First-principles data

D022 MoNi3 in I4/mmm; DFT-r2SCAN; density of electronic states g(E) within roughly 0.2 eV on either side of the Fermi level: 0.718 states/eV per atom; average band velocity magnitude at E_F: 3.227 10⁵ m/s; arithmetic mean of the Voigt and Reuss shear moduli: 103.0 GPa; E_Hill: 272.3 GPa; elastic stiffness constant C11: 343.4 GPa; elastic stiffness constant C12: 226.6 GPa
Cd1 F6 K2 in Fm3̄m, no. 225; DFT (LDA); K_0: 41 GPa
CaMg2Al2N4 in Cm; DFT (LDA); theoretical electronic band gap: 2.3 eV
BaCaNi in P21/m, +1% uniaxial strain along [100]; PBEsol+DMFT; largest lasting magnetic moment of any d shell in the paramagnetic regime: 0.081 Bohr magnetons; largest instantaneous d-electron local moment: 0.884 Bohr magnetons; m*/m_band: 1.141
Cu1 Nb4 in Fmmm, no. 69, fixed Nb₄Au cell; DFT (LDA); density of electronic states g(E) within roughly 0.2 eV on either side of the Fermi level: 0.986 states/eV per atom
Al1 Br6 Rh1 in C2, no. 5; HSE06+D3; density: 4.617 g/cm3; nearest-neighbor distance averaged over all atoms: 2.476 Å; unit-cell parameter a: 6.326 Å; cell length b: 10.95 Å; unit-cell edge length c: 6.633 Å; ∠(a, c) of the conventional cell: 107.5 °
In1 Pd2 in Fd3̄m, no. 227; DFT-PBEsol; ν_VRH: 0.425; polycrystalline P-wave velocity: 3.963 km s⁻¹; aggregate shear-wave velocity V_S: 1.431 km s⁻¹; Debye characteristic temperature from elastic data: 187.3 K
Cd1 S3 Zn2 in P3m1, no. 156, (112̄0) in-plane biaxial strain of +1.6%; DFT-PBEsol; softest optical mode frequency at q = 0 (negative if unstable): 49.67 cm^-1; direction-averaged lattice contribution to the thermal conductivity at 300 K: 10.38 W/(m K); lattice thermal conductivity κ_⊥ (normal to c) at 300 K: 10.71 W/(m K); lattice thermal conductivity κ_L along c at 300 K: 9.723 W/(m K); isotopically pure lattice thermal conductivity κ_pure at 300 K, averaged over x, y and z: 10.90 W/(m K)
As2 Au6 O6 S1 Se1 in R3, no. 146; AM05; cell volume per atom: 19 Å^3/atom
Hf1 P3 Y2 in P3̄m1, no. 164; LDA (VWN); density of electronic states g(E) within roughly 0.2 eV on either side of the Fermi level: 0.270 states/eV per atom
Hf1 P2 Pd2 in P3̄m1, no. 164; DFT-PBEsol (remark: without LO-TO splitting); highest Γ-point phonon frequency: 331 cm^-1
As1 P1 S6 Sr2 in R3, no. 146; HSE06+D3(BJ); theoretical minimum vertical band gap: 3.609 eV; m_h* (harmonic average over directions): 1.150 m_e; arithmetic mean of the Voigt and Reuss shear moduli: 7.46 GPa; E_Hill: 20.52 GPa; elastic stiffness constant C11: 65.61 GPa; elastic stiffness constant C12: 35.75 GPa
F2 La1 Lu3 N2 Se2 in Cm, no. 8; DFT-r2SCAN; m_h* (harmonic average over directions): 0.755 m_e; ω_max(Γ) of the simulation cell: 596.7 cm^-1; enthalpy of mixing ΔH_mix from the C2/m end members La₂NSeF and Lu₂NSeF: 52.96 meV/atom
Pb5 S2 Se4 Sn1 in C2/m, no. 12; DFT-r2SCAN; ΔE_f: -0.6 eV atom⁻¹
Hf1 Ni4 Si4 Ta1 in Cmmm, no. 65, at 15 gigapascals; DFT-PBEsol; cell volume per atom: 12 Å^3/atom
InAlBP3 in Cm; DD-PBE0; theoretical electronic band gap: 1.1 eV
Ag2 Sr1 Te2 in I4/mmm, no. 139; revTPSS; average electron effective mass: 0.22 m_e
Ga2NAs in R3m, at 12 GPa; DFT (LDA); density of electronic states g(E) within roughly 0.2 eV on either side of the Fermi level: 0.143 states/eV per atom
H in Pa-3, at 1 GPa; HSE06+D3 (remark: doubtful: the pseudopotential, basis or grid may have caused an error); density: 0.198 g/cm3 [experiment: H2 (hcp, P63/mmc) at ambient pressure: density = 0.088 g/cm³ (4 K)]
As2Se3 in R-3m, +3.6% biaxial strain in the (0001) plane, other dimensions held; N12-SX; theoretical minimum vertical band gap: 0.902 eV [experiment: unstrained As2Se3 (phase not stated): smallest direct gap = 2.0 eV (single crystal, 300 K, optical absorption)]
Al1 Ga5 N6 in Cmmm, no. 65; DFT-HSE06; theoretical minimum vertical band gap: 2.824 eV; arithmetic mean of the Voigt and Reuss shear moduli: 173.7 GPa; E_Hill: 425.0 GPa; ν_VRH: 0.223; polycrystalline P-wave velocity: 8.373 km s⁻¹; aggregate shear-wave velocity V_S: 4.998 km s⁻¹
BaCu2Al in R-3m, +1.5% uniaxial strain along [0001]; DFT-r2SCAN; unit-cell parameter a: 4.294 Å; unit-cell edge length c: 17.46 Å; density: 5.207 g/cm3; nearest-neighbor distance averaged over all atoms: 2.677 Å; min. Al–1NN distance: 2.498 Å; largest Al–ligand distance in the first coordination shell: 2.498 Å
Au1 Pt4 in C2/m, no. 12; PET-OMat-S (machine-learned potential); cell volume per atom: 16 Å^3/atom
C2 Mo1 V2 in R3̄m, no. 166; PET-MAD-S 1.6 (machine-learned potential); softest optical mode frequency at q = 0 (negative if unstable): 146.9 cm^-1